First-principles data

| Formula | System | Method | Shortest Ti–F bond length [Å] | Ti–F bond length (max) [Å] | Bond length R(Ti–OH) [Å] |
|---|---|---|---|---|---|
| [TiF3(OH)2]2- in aqueous media | trigonal bipyramidal, doublet | B3LYP-D4/C-PCM with no outer waters | 1.898 | 2.013 | 1.968 |